Task: estimate the HSE06 hybrid DFT result for an interstitial Ru atom in h-BN [#194] (remark: a lower state may be missing; less sure for a partly filled d or f shell; the host's gap may be too narrow; this method missed its lab check).
Answer: (-1/-2) CTL above the VBM 5.04 eV and (-1/-2) CTL below the CBM 0.47 eV

Q: What does DD-RSH-CAM give for a Sn atom occupying a C lattice site in zinc blende SiC?
A: The (+3/+2) CTL above the VBM is 0.34 eV, the (+3/+2) CTL below the CBM is 2.10 eV, the (+2/+1) CTL above the VBM is 0.66 eV, the (+2/+1) CTL below the CBM is 1.78 eV, the (+1/0) CTL above the VBM is 1.11 eV and the (+1/0) CTL below the CBM is 1.34 eV.

Task: estimate the HSE06 hybrid DFT result for a vacant Si site in β-Si3N4 (in its lowest form at each charge) (remark: not checked against measurements).
Answer: (0/-1) CTL above the VBM 1.20 eV, shift per unit pressure of the (0/-1) defect level measured from the valence band edge, E_T − E_V 1 meV/GPa and d(E_C − E_T)/dp, 0/-1 level 13 meV/GPa

Task: estimate the r2SCAN with HSE06 band edges result for a Mo atom occupying a Hf lattice site in o-HfO2 [#29] (remark: less sure for a partly filled d or f shell; the host's gap may be too narrow).
Answer: (+2/+1) CTL above the VBM 2.32 eV, (+2/+1) CTL below the CBM 3.77 eV, (+1/0) CTL above the VBM 2.61 eV, (+1/0) CTL below the CBM 3.47 eV, (0/-1) CTL above the VBM 3.90 eV and (0/-1) CTL below the CBM 2.18 eV

Q: What does HSE06 hybrid DFT give for Mn interstitial inside the layer of free-standing monolayer 2H-WSe2 (remark: the same atoms are lower as another defect; such values missed their lab check)?
A: The (+1/0) CTL above the VBM is 0.53 eV, the (+1/0) CTL below the CBM is 1.55 eV, the vacuum-referenced (+1/0) charge transition level is -4.94 eV, the (0/-1) CTL above the VBM is 1.75 eV, the (0/-1) CTL below the CBM is 0.33 eV and the vacuum-referenced (0/-1) charge transition level is -3.72 eV.

Task: estimate the r2SCAN+rVV10 result for an adatom of S on free-standing monolayer 1T-HfS2 (remark: such values missed their lab check).
Answer: (+2/0) CTL above the VBM -0.15 eV, (+2/0) CTL below the CBM 1.78 eV, vacuum-referenced (+2/0) charge transition level -6.86 eV, (0/-2) CTL above the VBM 1.76 eV, (0/-2) CTL below the CBM -0.13 eV and vacuum-referenced (0/-2) charge transition level -4.95 eV

Task: estimate the DD-r2SCAN result for K on Ga's site in wurtzite GaN [P63mc] (in its lowest form at each charge) (remark: not checked against measurements).
Answer: (-1/-2) CTL above the VBM 1.94 eV, shift per unit pressure of the (-1/-2) defect level measured from the valence band edge, E_T − E_V 4 meV/GPa and d(E_C − E_T)/dp, -1/-2 level 33 meV/GPa

Task: estimate the r2SCAN with HSE06 band edges result for a S atom occupying an O lattice site in bixbyite Dy2O3 (remark: the host's gap may be too narrow; the carriers probably lie mostly on the host's atoms; 4f levels left out).
Answer: (+2/0) CTL above the VBM 1.68 eV, (+2/0) CTL below the CBM 3.77 eV, (0/-1) CTL above the VBM 5.19 eV and (0/-1) CTL below the CBM 0.26 eV

Task: estimate the r2SCAN+rVV10 + SOC result for (O_Te–V_Te) pair, both in one Te plane, in free-standing trigonal-prismatic (2H) monolayer MoTe2 (remark: such values missed their lab check).
Answer: (-1/-2) CTL above the VBM 1.64 eV, (-1/-2) CTL below the CBM -0.60 eV and vacuum-referenced (-1/-2) charge transition level -3.31 eV

Task: estimate the r2SCAN+rVV10 + SOC result for free-standing 2H-MoS2 monolayer with Ti at the S site (remark: such values missed their lab check).
Answer: (+1/0) CTL above the VBM 0.22 eV, (+1/0) CTL below the CBM 1.51 eV, vacuum-referenced (+1/0) charge transition level -5.90 eV, (0/-1) CTL above the VBM 1.93 eV, (0/-1) CTL below the CBM -0.20 eV and vacuum-referenced (0/-1) charge transition level -4.19 eV

Task: estimate the HSE06 hybrid DFT result for a Ge atom occupying an As lattice site in As2Se3 [#12] (on the 4i site with 6 Se neighbours at a mean 2.68 Å) (remark: this method missed its lab check).
Answer: (+1/-1) CTL above the VBM 0.58 eV and (+1/-1) CTL below the CBM 0.44 eV

Task: estimate the r2SCAN with HSE06 band edges result for a Zn atom occupying a Ca lattice site in alpha-CaF2 (remark: the host's gap may be too narrow; the carriers probably lie mostly on the host's atoms).
Answer: (0/-2) CTL above the VBM 7.68 eV and (0/-2) CTL below the CBM 1.76 eV